Computed values

Calculations on an In atom (bonded to 4 O and 1 H; to 5 O without the defect; 1.96 Å from the defect) at an O vacancy holding two H (charge +2; as one H on metal and a hydroxyl; the missing O was bonded to 1 In, 1 Ga and 1 Zn; nearest metals In at 2.0 Å, Ga at 2.0 Å, Zn at 2.5 Å, Zn at 2.9 Å and Ga at 2.9 Å) in non-crystalline InGaZnO4 formed by cooling at 3 kelvin per picosecond with r²SCAN (remark: not checked against measurements; a learned potential made the glass; without the cell's charged background, about 0.2 eV higher per unit of positive charge; with the core hole its sign may differ) yield an initial-state In 1s core-level binding energy shift relative to the In average in the defect-free film of 1.10 eV and a ΔEB(In 1s, initial state) with respect to the same site in the defect-free cell of 0.66 eV.